{"compound": "GaAl2Sb3", "space_group": "Cc", "method": "r2SCAN+rVV10", "bulk over shear modulus": 1.73, "longitudinal sound speed [km/s]": 4.65, "transverse sound speed [km/s]": 2.65, "mean sound speed [km/s]": 2.95, "Debye temperature [K]": 286, "minimum lattice thermal conductivity [W/(m K)]": 0.59}
{"compound": "AgNiRuF6", "space_group": "P-31c", "method": "r2SCAN+U", "bulk over shear modulus": 3.56, "longitudinal sound speed [km/s]": 3.99, "transverse sound speed [km/s]": 1.80, "mean sound speed [km/s]": 2.03, "Debye temperature [K]": 251, "minimum lattice thermal conductivity [W/(m K)]": 0.72}
{"compound": "Ca2Co12As7", "space_group": "P-6", "method": "r²SCAN", "remark": "metallic, and in good metals electrons carry most of the heat", "bulk over shear modulus": 1.80, "longitudinal sound speed [km/s]": 5.69, "transverse sound speed [km/s]": 3.21, "mean sound speed [km/s]": 3.57, "Debye temperature [K]": 449, "minimum lattice thermal conductivity [W/(m K)]": 1.2}
{"compound": "Y4Rh12Si", "space_group": "Im-3m", "method": "r²SCAN", "remark": "metallic, and in good metals electrons carry most of the heat", "bulk over shear modulus": 3.06, "longitudinal sound speed [km/s]": 5.12, "transverse sound speed [km/s]": 2.44, "mean sound speed [km/s]": 2.74, "Debye temperature [K]": 323, "minimum lattice thermal conductivity [W/(m K)]": 0.87}
{"compound": "Hf2Zr3Zn3", "space_group": "Immm", "method": "r²SCAN", "remark": "metallic, and in good metals electrons carry most of the heat", "bulk over shear modulus": 3.05, "longitudinal sound speed [km/s]": 4.23, "transverse sound speed [km/s]": 2.02, "mean sound speed [km/s]": 2.27, "Debye temperature [K]": 251, "minimum lattice thermal conductivity [W/(m K)]": 0.64}
{"compound": "NbMoRh6", "space_group": "P-6m2", "method": "r²SCAN", "remark": "metallic, and in good metals electrons carry most of the heat", "bulk over shear modulus": 1.99, "longitudinal sound speed [km/s]": 6.36, "transverse sound speed [km/s]": 3.49, "mean sound speed [km/s]": 3.89, "Debye temperature [K]": 478, "minimum lattice thermal conductivity [W/(m K)]": 1.3}
{"compound": "cubic pyrochlore scandium digermanate", "method": "r²SCAN", "bulk over shear modulus": 1.72, "longitudinal sound speed [km/s]": 8.95, "transverse sound speed [km/s]": 5.13, "mean sound speed [km/s]": 5.70, "Debye temperature [K]": 785, "minimum lattice thermal conductivity [W/(m K)]": 2.3}
{"compound": "C10H12ClNO2", "space_group": "P-1", "method": "r2SCAN+rVV10", "bulk over shear modulus": 2.11, "longitudinal sound speed [km/s]": 3.62, "transverse sound speed [km/s]": 1.95, "mean sound speed [km/s]": 2.18, "Debye temperature [K]": 308, "minimum lattice thermal conductivity [W/(m K)]": 0.95}